Calculated properties

| Compound | Space group | Case | Theory | Remark | Defect level E(-1/-2) − Ev, (001) biaxial strain of +2% [eV] |
|---|---|---|---|---|---|
| ordered Hf0.5Zr0.5O2 | Pc | tantalum dopant on a hafnium site neighboring an aluminum dopant on a zirconium site, ordered alloy, ground-state structure in each charge state | HSE | the supercell may bias an open shell's anisotropy; its two charges lie on unlike sites or axes; a charge isn't stable at this strain; not checked against measurements | 4.902 |